Computed values

| Crystal | Symmetry | Method | Result |
|---|---|---|---|
| SnMgGe2O6 | C2/c, #15 | DFT-r2SCAN | number of 5s electrons per tin atom in filled states 1.6; DOS-weighted average of E − E_VBM over occupied Sn 5s states -3.70 eV; number of 5p electrons per tin atom in filled states 1.1; DOS-weighted average of E − E_VBM over occupied Sn 5p states -3.47 eV; number of 4s electrons per germanium atom in filled states 0.5; DOS-weighted average of E − E_VBM over occupied Ge 4s states -8.90 eV |
| LaNi2GeN | Cmcm | DFT-r2SCAN | number of 4s electrons per germanium atom in filled states 1.4; Ge 4s-band center vs. E_F (occupied states) -9.28 eV; number of 4p electrons per germanium atom in filled states 3.0; Ge 4p-band center vs. E_F (occupied states) -3.47 eV; number of 2p electrons per nitrogen atom in filled states 4.0; N 2p-band center vs. E_F (occupied states) -3.32 eV |
| USrTlBr6 | P-31c, #163 | r²SCAN+U | number of 6s electrons per thallium atom in filled states 2.0; DOS-weighted average of E − E_VBM over occupied Tl 6s states -5.10 eV; number of 6p electrons per thallium atom in filled states 0.7; number of 6d electrons per uranium atom in filled states 1.7; number of 5f electrons per uranium atom in filled states 3.2; DOS-weighted average of E − E_VBM over occupied U 5f states -0.08 eV |
| AgCu6VMo5O24 | P1 | r²SCAN+U | number of 4d electrons per molybdenum atom in filled states 3.4; DOS-weighted average of E − E_VBM over occupied Mo 4d states -5.28 eV; number of 2p electrons per oxygen atom in filled states 4.9; DOS-weighted average of E − E_VBM over occupied O 2p states -3.77 eV |
| VRb2OF5 | I4mm, #107 | DFT-r2SCAN | number of 2p electrons per fluorine atom in filled states 5.6; DOS-weighted average of E − E_VBM over occupied F 2p states -1.74 eV |
| ZnPt4La2Ge3 | P-4m2, #115 | DFT-r2SCAN | number of 5d electrons per lanthanum atom in filled states 2.2; La 5d-band center vs. E_F (occupied states) -2.81 eV; number of 4f electrons per lanthanum atom in filled states 0.2; La 4f-band center vs. E_F (occupied states) -2.20 eV; number of 5d electrons per platinum atom in filled states 9.0; Pt 5d-band center vs. E_F (occupied states) -3.74 eV |
| RhY4SeS2 | P2/m, #10 | DFT-r2SCAN | number of 4d electrons per yttrium atom in filled states 2.0; number of 4d electrons per rhodium atom in filled states 8.5; Rh 4d-band center vs. E_F (occupied states) -2.51 eV; number of 4p electrons per selenium atom in filled states 4.6; Se 4p-band center vs. E_F (occupied states) -4.80 eV; number of 3p electrons per sulfur atom in filled states 4.7 |
| Ga2PtZr5 | I4/mcm, #140 | DFT-r2SCAN | number of 4d electrons per zirconium atom in filled states 3.0; Zr 4d-band center vs. E_F (occupied states) -1.58 eV; number of 5d electrons per platinum atom in filled states 8.8; Pt 5d-band center vs. E_F (occupied states) -3.82 eV; number of 4s electrons per gallium atom in filled states 1.1; Ga 4s-band center vs. E_F (occupied states) -6.63 eV |
| CrZn2 | C2/m | DFT-r2SCAN | number of 3d electrons per chromium atom in filled states 5.3; Cr 3d-band center vs. E_F (occupied states) -2.09 eV; number of 3d electrons per zinc atom in filled states 10; Zn 3d-band center vs. E_F (occupied states) -7.68 eV |
| ordered CaTe0.75S0.25 | P2/c, #13 | r²SCAN+rVV10 | number of 5s electrons per tellurium atom in filled states 1.8; DOS-weighted average of E − E_VBM over occupied Te 5s states -10.16 eV; number of 5p electrons per tellurium atom in filled states 5.4; DOS-weighted average of E − E_VBM over occupied Te 5p states -1.70 eV; number of 3p electrons per sulfur atom in filled states 5.4; DOS-weighted average of E − E_VBM over occupied S 3p states -2.37 eV |
| FeLaAs2 | Pmma, #51 | DFT-r2SCAN | number of 5d electrons per lanthanum atom in filled states 2.1; number of 4f electrons per lanthanum atom in filled states 0.2; La 4f-band center vs. E_F (occupied states) -2.08 eV; number of 3d electrons per iron atom in filled states 6.7; Fe 3d-band center vs. E_F (occupied states) -3.04 eV; number of 4s electrons per arsenic atom in filled states 1.6 |
| FeLa2Ge2 | C2/m, #12 | DFT-r2SCAN | number of 4s electrons per germanium atom in filled states 1.4; Ge 4s-band center vs. E_F (occupied states) -8.46 eV; number of 4p electrons per germanium atom in filled states 3.0; Ge 4p-band center vs. E_F (occupied states) -2.31 eV |
| Fe2Se3O9 | P63/m, #176 | r²SCAN+U | number of 3d electrons per iron atom in filled states 5.6; DOS-weighted average of E − E_VBM over occupied Fe 3d states -5.62 eV; number of 4p electrons per selenium atom in filled states 2.1; DOS-weighted average of E − E_VBM over occupied Se 4p states -4.75 eV; number of 2p electrons per oxygen atom in filled states 5.0; DOS-weighted average of E − E_VBM over occupied O 2p states -2.71 eV |
| Rh2LaGeSb | P4/nmm, #129 | DFT-r2SCAN | number of 5p electrons per antimony atom in filled states 3.3; Sb 5p-band center vs. E_F (occupied states) -3.85 eV |
| CrZnBaF7 | P21/c, #14 | r²SCAN+U | number of 5p electrons per barium atom in filled states 6.0; DOS-weighted average of E − E_VBM over occupied Ba 5p states -10.13 eV; number of 3d electrons per zinc atom in filled states 10; DOS-weighted average of E − E_VBM over occupied Zn 3d states -3.81 eV; number of 3d electrons per chromium atom in filled states 3.9; DOS-weighted average of E − E_VBM over occupied Cr 3d states -1.98 eV |
| ZnBaGe | P63/mmc, #194 | DFT-r2SCAN | number of 4p electrons per germanium atom in filled states 4.2; Ge 4p-band center vs. E_F (occupied states) -1.76 eV |